1. BaCu2Sn2 (C2/m): r²SCAN unscreened Drude plasma frequency ħω_p 3.97 eV, lowest of the three principal unscreened plasma energies 3.49 eV, lowest plasmon frequency 11.68 eV, solar energy absorption of an opaque layer 50 %, visible light transmittance of a 10 nm film 26 %, width of the energy range where the principal components of Re ε differ in sign 0.00 eV
2. TiGaTl2Br6 (P-1): r2SCAN+U+rVV10 energy above hull (E_hull) 60 meV atom⁻¹, crystallographic density D_x 5.32 g/cm3, heat of formation with spin-orbit effects included -1.000 eV per atom
3. SnBa4Te5 (I4/mmm): r2SCAN+rVV10 n-type DOS effective mass 0.82 m_0, CB effective density of states at 300 K 1.9e+19 cm^-3, energy distance from the lowest conduction band to the next 0.28 eV, effective mass of holes 0.25 m_0, density-of-states mass m_d* for holes 0.89 m_0, effective density of states in the valence band at 300 K 2.1e+19 cm^-3
4. ScY3Rb4S8 (R-3m): r2SCAN+rVV10 conduction-band effective mass 0.75 m_0
5. PtIr2 (I4/mmm): r²SCAN average net Bader charge per Ir atom 0.07 e, average net Bader charge per Pt atom -0.15 e
6. La2MgN2I2 (I4/mmm): r2SCAN+rVV10 conduction-band effective mass 0.75 m_0
7. KTiCO7P (P21): r2SCAN shifted to the HSE06 gap n_b(589 nm) 1.69, refractive index for 589 nm light polarised at an angle of 17° to the a-axis 1.71, refractive index (589 nm, 25° from c) 1.82
8. HgK2Rb2P2 (R-3m): r2SCAN+rVV10 main component V_zz of the EFG tensor at Rb 0.60 ×10²¹ V/m², electric field gradient asymmetry η at the rubidium nucleus 0.00, magnitude of C_Q(Rb) 1.93 MHz, highest ν_NQR(Rb) 0.965 MHz, main component V_zz of the EFG tensor at K 3.16 ×10²¹ V/m², electric field gradient asymmetry η at the potassium nucleus 0.00
9. Sn3SrS4 (Pm): r2SCAN+rVV10 hole mass along the b-axis 0.21 m_0, hole effective mass at 7° from the a axis 0.26 m_0, hole effective mass at 7 degrees from the direction perpendicular to the ab plane 2.8 m_0
10. zinc tetracyanidoborate (P-3m1): r2SCAN+rVV10 nitrogen 2p occupation number per atom 3.6, VBM-referenced center of mass of the occupied N 2p partial DOS -1.61 eV
11. Sr2Ni4Ga3Ge (P-4m2): r²SCAN Fermi-level DOS projected onto Sr 4d orbitals (per eV per Sr atom) 0.39, Fermi-level DOS projected onto Ni 3d orbitals (per eV per Ni atom) 0.64, Fermi-level DOS projected onto Ga 4s orbitals (per eV per Ga atom) 0.064, Fermi-level DOS projected onto Ga 4p orbitals (per eV per Ga atom) 0.42, Fermi-level DOS projected onto Ge 4s orbitals (per eV per Ge atom) 0.027, Fermi-level DOS projected onto Ge 4p orbitals (per eV per Ge atom) 0.54
12. Tl2AsCl5 (I4mm): r2SCAN+rVV10 shifted to the HSE06 gap refractive index extrapolated to infinite wavelength 2.10, ε_inf 4.40, refractive index n (λ = 589 nm) 2.18, static electronic birefringence 0.144, birefringence at 589 nm 0.175, Abbe value 19
13. LuAuIn (P-62m): r²SCAN magnitude of C_Q(In) 123 MHz, highest ν_NQR(In) 19.9 MHz
14. Nb4Ta4Mn4MgO24 (P1): r2SCAN+U calculated min. direct gap 0.81 eV, calculated band gap including spin-orbit coupling 0.77 eV
15. In3ScY2Te6 (C2/m): r2SCAN+rVV10 main component V_zz of the EFG tensor at Y -0.45 ×10²¹ V/m², electric field gradient asymmetry η at the yttrium nucleus 0.63, main component V_zz of the EFG tensor at Sc -0.67 ×10²¹ V/m², electric field gradient asymmetry η at the scandium nucleus 0.69, magnitude of C_Q(Sc) 3.55 MHz, highest ν_NQR(Sc) 0.723 MHz
16. SnFe2P (Pmmn): r²SCAN main component V_zz of the EFG tensor at Fe -5.04 ×10²¹ V/m², electric field gradient asymmetry η at the iron nucleus 0.36, main component V_zz of the EFG tensor at Sn -11.5 ×10²¹ V/m², electric field gradient asymmetry η at the tin nucleus 0.23, main component V_zz of the EFG tensor at P 1.05 ×10²¹ V/m², electric field gradient asymmetry η at the phosphorus nucleus 0.78
17. NiLaPO (P4/nmm): r²SCAN unscreened Drude plasma frequency ħω_p 4.00 eV, lowest of the three principal unscreened plasma energies 0.40 eV, lowest plasmon frequency 1.30 eV, transparency bandwidth above the plasmon resonance 0.00 eV, solar energy absorption of an opaque layer 60 %, visible light transmittance of a 10 nm film 57 %
18. ScSbTe3 (Pnma): r2SCAN + spin-orbit coupling valence-band spin splitting 0.00 meV, VB spin-splitting coefficient α 0.00 eV Å, SOC-induced conduction-band spin splitting 0.00 meV, CB spin-splitting coefficient α 0.00 eV Å
19. V2RhAg2S6 (P-1): r²SCAN maximum integrated spin magnetization within an atomic sphere 1.36 μB
20. Ta6NiSn2 (P-62m): r²SCAN interband ε_2 averaged over 800–2500 nm 40
21. SnBeTl2S4 (I-4): r2SCAN+rVV10 n-type DOS effective mass 5.4 m_0, CB effective density of states at 300 K 3.1e+20 cm^-3, energy distance from the lowest conduction band to the next 0.26 eV, effective mass of holes 0.57 m_0, density-of-states mass m_d* for holes 0.88 m_0, effective density of states in the valence band at 300 K 2.1e+19 cm^-3
22. TiY3Rb3S8 (R-3m): r2SCAN+rVV10 shifted to the HSE06 gap calculated onset–gap separation (E_onset − E_gap) 0.11 eV, lowest photon energy with direct absorption coefficient α_dir ≥ 10 μm⁻¹ 2.71 eV, direct absorption coefficient at 589 nm 0.00 per μm, theoretical maximum power conversion efficiency of a 0.5 μm thick solar cell from direct absorption 14.8 %
23. CdRa3Si2O8 (P-3m1): HSE06 calculated min. direct gap 5.13 eV, calculated band gap including spin-orbit coupling 4.96 eV, calculated direct gap E_g,dir with spin-orbit coupling included 5.04 eV
24. Ni3Cr2Sb(PO4)6 (R3): r2SCAN+U (remark: metallic, and in good metals electrons carry most of the heat) B/G 2.75, speed of longitudinal sound waves 7.38 km s⁻¹, shear wave velocity 3.65 km s⁻¹, average sound velocity 4.10 km s⁻¹, Debye temperature θ_D 537 K, minimum phonon thermal conductivity 1.6 W m⁻¹ K⁻¹